First-principles data

Calculations on HfNi4Pt in F-43m with DFT (LDA) (remark: doubtful: it includes the strain energy of another functional's geometry) yield an E_f of -0.54 eV atom⁻¹.